Computed values

tetragonal FeO4Sr in I41/a; r2SCAN+U; density 4.18 g/cm³; energy above competing phases 213 meV/atom
tetragonal AsFeTl in P4/mmm; DFT-PBE; density 8.46 g/cm³; energy above competing phases 121 meV/atom; cohesive energy 3.32 eV/atom; states at Fermi level 0.81 per eV per atom
monoclinic F4Li2Ni in P2; DFT-r2SCAN; density 3.57 g/cm³; energy above competing phases 39 meV/atom; cohesive energy 4.36 eV/atom [experimental value: F4Li2Ni (inverse spinel, Fd-3m): density = 3.44 g/cm³]
cubic Mn3Ni2Si in Fd-3m; DFT-r2SCAN; density 6.77 g/cm³; energy above competing phases -46 meV/atom; cohesive energy 4.35 eV/atom; states at Fermi level 0.53 per eV per atom
tetragonal B4BaOs4 in P42/n; DFT-r2SCAN; density 13.09 g/cm³; energy above competing phases 73 meV/atom; cohesive energy 6.78 eV/atom; states at Fermi level 0.72 per eV per atom
AgCoF3 in C2/m; r2SCAN+U; density 5.13 g/cm³; energy above competing phases 56 meV/atom
hexagonal LiOH·3H2O in P63; r2SCAN+D4; density 1.54 g/cm³; energy above competing phases 36 meV/atom
Tl2PtI2Cl4 in I4/mmm; r2SCAN+rVV10; density 6.31 g/cm³; cohesive energy 2.93 eV/atom
monoclinic CO3Pb in P21/m; r2SCAN+rVV10; density 6.56 g/cm³; energy above competing phases 31 meV/atom; cohesive energy 5.37 eV/atom [experimental value: CO3Pb (Pnma): cohesive energy = 2358.3 kJ/mol (standard enthalpy of atomisation at 298 K); CO3Pb (cerussite, Pnma): density = 6.6 g/cm³ (298 K)]
tetragonal I2Na2STl2 in I4/mmm; r2SCAN+rVV10; density 5.04 g/cm³; energy above competing phases 78 meV/atom; cohesive energy 2.79 eV/atom
cubic LiMg2Tl in Fm-3m; DFT-PBE; density 5.03 g/cm³; energy above competing phases 17 meV/atom; cohesive energy 1.76 eV/atom; states at Fermi level 0.307 per eV per atom
tetragonal CeN2Sr in P4/nmm; DFT-r2SCAN; density 6.13 g/cm³; energy above competing phases 48 meV/atom; cohesive energy 5.19 eV/atom
cubic MnMo in Pm-3m; DFT-r2SCAN; density 8.82 g/cm³; energy above competing phases 226 meV/atom; cohesive energy 4.20 eV/atom; states at Fermi level 1.09 per eV per atom
orthorhombic HfPt in Pmma; DFT-PBE; density 16.74 g/cm³; energy above competing phases 141 meV/atom; cohesive energy 6.95 eV/atom; states at Fermi level 0.87 per eV per atom
Na2ScInBr6 in C2/m; r2SCAN+rVV10; density 3.89 g/cm³; energy above competing phases 40 meV/atom; cohesive energy 3.41 eV/atom
beta-Li3N in P63/mmc; DFT-r2SCAN; density 1.72 g/cm³; energy above competing phases 8 meV/atom; cohesive energy 2.82 eV/atom [experimental value: Li3N (hexagonal, P6/mmm): density = 1.27 g/cm³ (298 K)]
BiCuF6 in P21/c; DFT-r2SCAN; density 5.27 g/cm³; energy above competing phases 36 meV/atom; cohesive energy 3.53 eV/atom
Na2NiAs2 in Cmcm; DFT-r2SCAN; density 3.83 g/cm³; energy above competing phases 1 meV/atom; cohesive energy 2.97 eV/atom
alpha-BaCu2Se2; DFT-PBE; density 6.35 g/cm³; energy above competing phases 3 meV/atom; cohesive energy 3.73 eV/atom
cubic C4Ta3V in Pm-3m; DFT-r2SCAN; density 12.38 g/cm³; energy above competing phases 18 meV/atom; cohesive energy 8.02 eV/atom; states at Fermi level 0.32 per eV per atom
rhombohedral Ag2Br6Ti in R3; r2SCAN+rVV10; density 5.15 g/cm³; energy above competing phases 36 meV/atom; cohesive energy 3.12 eV/atom
KCu3Se2 in C2/m; DFT-r2SCAN; density 5.46 g/cm³; energy above competing phases 23 meV/atom; cohesive energy 3.45 eV/atom
hexagonal BBeMo in P-6m2; DFT-r2SCAN; density 6.91 g/cm³; energy above competing phases -16 meV/atom; cohesive energy 5.61 eV/atom; states at Fermi level 0.29 per eV per atom
Rb4Co3FeO8 in P4mm; r2SCAN+U; density 4.69 g/cm³; energy above competing phases 34 meV/atom
orthorhombic BaMgS2 in P212121; DFT-r2SCAN; density 3.27 g/cm³; energy above competing phases 83 meV/atom; cohesive energy 4.37 eV/atom
trigonal CuNdP2Zn in P3m1; DFT-PBE; density 5.89 g/cm³; energy above competing phases -30 meV/atom; states at Fermi level 0.04 per eV per atom
cubic Ba2O6PaSc in Fm-3m; DFT-PBE; density 6.73 g/cm³; energy above competing phases -44 meV/atom; cohesive energy 6.71 eV/atom
rhombohedral CrN2Na in R-3m; DFT-r2SCAN; density 4.32 g/cm³; energy above competing phases 268 meV/atom; cohesive energy 3.83 eV/atom
Li10Be2O7 in P-1; DFT-PBE; density 2.09 g/cm³; energy above competing phases 34 meV/atom; cohesive energy 4.38 eV/atom
Ti6Sb2H in P-4m2; DFT-r2SCAN; density 6.12 g/cm³; energy above competing phases 21 meV/atom; cohesive energy 4.41 eV/atom; states at Fermi level 0.80 per eV per atom
tetragonal AsGeU in P4/nmm; DFT-r2SCAN; density 9.80 g/cm³; energy above competing phases 142 meV/atom; cohesive energy 4.73 eV/atom; states at Fermi level 0.85 per eV per atom
rhombohedral CoLa in R-3m; DFT-r2SCAN; density 6.38 g/cm³; cohesive energy 4.35 eV/atom; states at Fermi level 0.698 per eV per atom